Formula; Case; Functional; Hirshfeld atomic charge of La [e]; Hirshfeld partial charge on the amido ligand [e]; Hirshfeld charge on each ethylmethylamido ligand [e]
gaseous La(NH2)(NEtMe)2; name: amidobis(ethylmethylamido)lanthanum; ωB97X-D3(BJ); 0.83; -0.34; -0.24